Simulation summary

[DFT (PBEsol)] HT-clinoenstatite MgSiO3 (001), 9.8 Å film: ionisation energy = 6.2 eV